Simulation summary

Ti:Hf0.5Zr0.5O2 in the antipolar Pbca phase, 12.5 cation% Ti, no applied stress, one SQS realization with cell contents Hf14Zr14Ti4O64 / r2SCAN+rVV10 / effective number of nearest neighbors of O: 3.4 / average bond length of O: 2.119 Å
tetragonal HfO2:Ca,Mo (P42/nmc, 6.25% Ca and 6.25% Mo relative to all cations), no applied stress, one SQS realization with cell contents Hf28Ca2Mo2O64 / r2SCAN+rVV10 (remark: the tetragonal cell is distorted, and is tetragonal only on average) / effective number of nearest neighbors of O: 3.1 / average bond length of O: 2.102 Å
baddeleyite-type (P21/c) Hf0.5Zr0.5O2 with Al substituting 6.25% of the cations, dopant-compensating vacancies on 1.56% of the O sites and additional uncompensated vacancies on 3.12% of the O sites, no applied stress, one SQS realization with cell contents Hf15Zr15Al2O61 / r2SCAN+rVV10 / effective number of nearest neighbors of O: 3.3 / average bond length of O: 2.112 Å
Ce-doped monoclinic Hf0.5Zr0.5O2 (P21/c) with 6.25% of cation sites substituted, on a (001) polar-phase template at +2% epitaxial strain, in its own energetically favored orientation, one Hf15Zr15Ce2O64 quasirandom configuration / r2SCAN+rVV10 / effective number of nearest neighbors of O: 3.4 / average bond length of O: 2.142 Å
polar orthorhombic Hf0.5Zr0.5O2 (space group 29) with cation-site La at 6.25% and compensating O vacancies on 1.56% of the O sublattice, (001) thin film under +3% biaxial strain, one quasirandom Hf15Zr15La2O63 supercell / r2SCAN+rVV10 / effective number of nearest neighbors of O: 3.1 / average bond length of O: 2.150 Å
tetragonal ZrO2:Gd,Nb (P42/nmc, 6.25% Gd and 6.25% Nb relative to all cations), no applied stress, one SQS realization with cell contents Zr28Gd2Nb2O64 / r2SCAN+rVV10 / effective number of nearest neighbors of O: 3.2 / average bond length of O: 2.146 Å
polar orthorhombic Hf0.5Zr0.5O2 (space group 29) with cation-site Gd at 6.25% and compensating O vacancies on 1.56% of the O sublattice, (001) thin film under +2% biaxial strain, one quasirandom Hf15Zr15Gd2O63 supercell / r2SCAN+rVV10 / effective number of nearest neighbors of O: 3.3 / average bond length of O: 2.152 Å
polar orthorhombic Hf0.5Zr0.5O2 (space group 29) with cation-site Al at 6.25% and compensating O vacancies on 1.56% of the O sublattice, on a (111) polar-phase template at +1% epitaxial strain, in its own energetically favored orientation, one Hf15Zr15Al2O63 quasirandom configuration / r2SCAN+rVV10 / effective number of nearest neighbors of O: 3.3 / average bond length of O: 2.117 Å
monoclinic HfO2 of space group P21/c doped with La (6.25% of cation sites) and Ce (3.12% of cation sites), compensated by vacancies on 1.56% of O sites, no applied stress, one SQS realization with cell contents Hf29La2CeO63 / r2SCAN+rVV10 / effective number of nearest neighbors of O: 3.3 / average bond length of O: 2.138 Å
polar orthorhombic (Pca21) Hf0.5Zr0.5O2 with Y on 6.25% of the cation sites and compensating vacancies on 1.56% of the O sites, (001) film at 0% biaxial strain, one quasi-random Hf15Zr15Y2O63 cell / r2SCAN+rVV10 / effective number of nearest neighbors of O: 3.4 / average bond length of O: 2.140 Å
monoclinic ZrO2 of space group P21/c doped with Y (6.25% of cation sites) and Sc (6.25% of cation sites), compensated by vacancies on 3.12% of O sites, no applied stress, one SQS realization with cell contents Zr28Y2Sc2O62 / r2SCAN+rVV10 / effective number of nearest neighbors of O: 3.4 / average bond length of O: 2.142 Å
tetragonal (P42/nmc) Hf0.5Zr0.5O2 with Sc on 6.25% of the cation sites, compensating vacancies on 1.56% of the O sites and uncompensated vacancies on 3.12% of the O sites, stress-free, one quasi-random Hf15Zr15Sc2O61 cell / r2SCAN+rVV10 / effective number of nearest neighbors of O: 3.4 / average bond length of O: 2.143 Å